Q: What does HSE12s give for Sb3Se4 (R-3m, No. 166)?
A: The DOS near EF (about ±0.2 eV) is 0.379 states/eV per atom.